First-principles data

Crystal  Case  Theory  Remark  Log10 of the Eyring rate per bond in s⁻¹ (80 °C, 1 mol/L of etchant)
the aqueous cleavage of the In-As bond of In(OH)2(H2O)-AsH2 (a cluster model of InAs) by OH⁻  no further explicit waters, etchant at 1 mol/L, hydrolysis  r2SCAN-D4/SMD//B3LYP-D4  this method missed its lab check; the change with temperature is unreliable; the metal has fewer neighbors than in many solids, so may react far more easily than its film; the metal may hold too few waters; with so few waters the barrier may be far off; ωB97M-V's barriers on metals are below measured ones  -2.2